Computed values

Within r2SCAN on r2SCAN+rVV10 geometries, a surface Ru atom (bonded to 9 Ru, and to N of the adsorbate; level with the adsorbate-free surface's top heavy atom; one of 2 alike) beside the adsorbed product of the step NMe2* → MeN=CH2* + H* (earlier: NMe2 is adsorbed alone) on bare Ru(0001) (coverage 0.99 per nm²) (remark: the product may have lower forms) is found to have a Bader charge of Ru (ground state) of 0.15 e and a Bader charge of Ru (with the core hole, counting its charge) of -0.15 e.